Calculated properties

r2SCAN+rVV10 predicts that the band of the Si-H stretch of SiH bonded to Ge and two Si (one mode per cell) at the reacting site after the step Ge2H6(g) → Ge2H5* + H* (at the two atoms of one dimer (bare Si and bare Ge)) on clean, 2×1-reconstructed (001) face of silicon (2.4 nm² cell) (remark: not checked against measurements; the product may have lower forms) has an absolute IR intensity A per cell (E-field perpendicular to the surface) of 15 km/mol.

r2SCAN+rVV10 predicts that the band of the antisymmetric Si-C stretch of CH3 bonded to Si (mixed with the rock of CH3 bonded to Si; one mode per cell) at the reacting site after the step SiMe3Cl → SiMe3* + Cl* on bare α-Al2O3(0001) (1.4 nm² cell) (remark: not checked against measurements; other bonds also changed, which the equation doesn't show; the product may have lower forms) has an absolute IR intensity A per cell (E-field perpendicular to the surface) of 0.1 km/mol.

r2SCAN+rVV10 predicts that the band of the bend of OH bonded to two Hf (the lower in wavenumber of 2 such; 3 modes per cell) at the reacting site before the step O-H* + TaCl5 → O-TaCl4* + HCl on hydroxylated monoclinic HfO2(-111), with 2.3 terminal OH and 2.3 bridging OH per nm² (1.3 nm² cell) (remark: not checked against measurements) has an absolute IR intensity A per cell (E-field perpendicular to the surface) of 82 km/mol.

r2SCAN+rVV10 predicts that the band of the bend of OH bonded to Si (the higher in wavenumber of 2 such; one mode per cell) at the reacting site after the step O-Ru(EtCp)* + N2H4 → O-Ru(NHNH2)* + EtCpH (earlier: Ru(EtCp)(dmpd) binds at O-H and loses dmpd as Hdmpd; dmpd = 2,4-dimethylpentadienyl) on hydroxylated α-cristobalite SiO2(101) (single silanols, 4.9 OH/nm²) (1.6 nm² cell) (remark: not checked against measurements; the product may have lower forms) has an absolute IR intensity A per cell (E-field perpendicular to the surface) of 15 km/mol.

rev-vdW-DF2 gives the band of the skeletal bend at CH bonded to two C and Ru (the lower in wavenumber of 2 such; 2 modes per cell) at the reacting site after the step RuCp2 → Ru(C5H5)* + C5H5* on bare (110)-oriented W (1.1 nm² cell) (remark: not checked against measurements; the product may have lower forms) an absolute IR intensity A per cell (E-field perpendicular to the surface) of 0.0 km/mol.

rev-vdW-DF2 predicts that the band of the O-H stretch of hydrogen-bonded OH bonded to Ga and In (the higher in wavenumber of 2 such; one mode per cell) at the reacting site before the step O-H* + O-WF5* → (O)2WF4* + HF (earlier: WF6 binds at O-H and loses F as HF) on amorphous InGaZnO4 surface with 6.9 OH groups per nm² (1.2 nm² cell) (remark: not checked against measurements; one small patch, and a learned potential made the glass) has an absolute IR intensity A per cell (E-field perpendicular to the surface) of 17 km/mol.

PBEsol predicts that the band of the symmetric Ir-C stretch of CH bonded to two C and Ir (one mode per cell) at the reacting site after the step RuCp2 → Ru(C5H5)* + C5H5* on bare (111)-oriented Ir (1.0 nm² cell) (remark: not checked against measurements; the product may have lower forms) has an absolute IR intensity A per cell (E-field perpendicular to the surface) of 0.6 km/mol.

rev-vdW-DF2 predicts that the band of the symmetric Rh-Si stretch of Si bonded to three Rh (one mode per cell) at the reacting site after the step SiH3* → SiH2* + H* (earlier: SiH4 dissociates at its bond to H) on bare (111)-oriented Rh (1.0 nm² cell) (remark: not checked against measurements; two H had left the Si atom beforehand, which the equation doesn't show; the product may have lower forms) has an absolute IR intensity A per cell (E-field perpendicular to the surface) of 0.0 km/mol.

rev-vdW-DF2 predicts that the band of the C-C stretch of CH bonded to two C and Ru (the 3rd highest in wavenumber of 4 such; one mode per cell) at the reacting site after the step RuCp2 → Ru(C5H5)* + C5H5* on Ru(0001) with hcp-site O at one-quarter-monolayer coverage in a (2×2) arrangement (1.0 nm² cell) (remark: not checked against measurements; another conformer than in r2SCAN+rVV10; the product may have lower forms) has an absolute IR intensity A per cell (E-field perpendicular to the surface) of 5.7 km/mol.

rev-vdW-DF2 gives the band of the antisymmetric N-C stretch of CH3 bonded to N (mixed with the rock of CH3 bonded to N; one mode per cell) at the reacting site after the step SiMe3(NMe2) → SiMe3* + NMe2* on bare hexagonal La2O3(0001) (1.2 nm² cell) (remark: not checked against measurements; the product may have lower forms) an absolute IR intensity A per cell (E-field perpendicular to the surface) of 0.7 km/mol.

r2SCAN+rVV10 predicts that the band of the rock of NH2 bonded to Si (mixed with the Si-N stretch of NH2 bonded to Si; motion of the slab's own bonds; the lower in wavenumber of 2 such; one mode per cell) at the reacting site after the step N-H* + N-Hf(NH2)3* → (N)2Hf(NH2)2* + NH3 (earlier: HfCl4 binds at N-H and loses Cl as HCl, then NH3 replaces the grafted group's Cl with NH2, releasing HCl (three times)) on β-Si3N4(0001) with surface densities of 6.0 nm⁻² for NH2 and 6.0 nm⁻² for NH (1.5 nm² cell) (remark: not checked against measurements; the product may have lower forms; less sure, as it couples to atoms that were held) has an absolute IR intensity A per cell (E-field perpendicular to the surface) of 0.9 km/mol.

PBEsol gives the band of the antisymmetric Al-N stretch of N bonded to two Al and two C (mixed with the skeletal bend at N bonded to two Al and two C; one mode per cell) at the reacting site before the step SiMe3* → SiMe2* + Me* (earlier: SiMe3(NMe2) dissociates at its bond to NMe2) on bare Al(111) (1.1 nm² cell) (remark: not checked against measurements) an absolute IR intensity A per cell (E-field perpendicular to the surface) of 0.5 km/mol.

PBEsol gives the band of the O-H stretch of hydrogen-bonded OH bonded to Hf and Si (one mode per cell) at the reacting site after the step O-H* + HfCl4 → O-HfCl3* + HCl on OH-terminated 4H-SiC(0001) (one OH per surface Si atom) (1.0 nm² cell) (remark: not checked against measurements; an idealized termination; the product may have lower forms; rough, from few k-points) an integrated IR absorption intensity per cell, summed over both in-plane polarisations of 1300 km/mol.

PBEsol predicts that the band of the bend of OH bonded to Si (mixed with the Si-O stretch of OH bonded to Si; motion of the slab's own bonds; one mode per cell) at the reacting site before the step O-H* + MoO2Cl2 → O-MoO2Cl* + HCl on Si0.5Ge0.5(100) in which the dimer Si carries OH and the dimer Ge carries H, alternating sides along the row (1.2 nm² cell) (remark: not checked against measurements; one random arrangement of the alloy) has an absolute IR intensity A per cell (E-field perpendicular to the surface) of 2.6 km/mol.

r2SCAN+rVV10 gives the band of the In-C stretch of CH3 bonded to In (one mode per cell) at the reacting site after the step InMe3 → InMe2* + Me* on bare (110)-oriented Mo (1.1 nm² cell) (remark: not checked against measurements; the product may have lower forms) an absolute IR intensity A per cell (E-field perpendicular to the surface) of 9.9 km/mol.

rev-vdW-DF2 predicts that the band of the Al-O stretch of O bonded to Al and Hf (mixed with the Hf-O stretch of O bonded to Al and Hf; one mode per cell) at the reacting site after the step O-H* + Hf(NMe2)4 → O-Hf(NMe2)3* + HNMe2 on AlN(10-10) slab with a single H adsorbed on every top-layer N and a single OH on every top-layer Al (0.9 nm² cell) (remark: not checked against measurements; the product may have lower forms) has an absolute IR intensity A per cell (E-field perpendicular to the surface) of 180 km/mol.

PBEsol gives the band of the Hf-N stretch of N bonded to two C and Hf (mixed with the rock of CH3 bonded to N; symmetric N-C stretch of CH3 bonded to N; 2 modes per cell) at the reacting site after the step O-H* + Hf(NMe2)4 → O-Hf(NMe2)3* + HNMe2 on Ge(100)-(2×1) with 0.5 ML OH and 0.5 ML H (one of each on every dimer, OH all on one side of the row) (1.3 nm² cell) (remark: not checked against measurements; another conformer than in r2SCAN+rVV10; the product may have lower forms; rough, from few k-points) an integrated IR absorption intensity per cell, summed over both in-plane polarisations of 120 km/mol.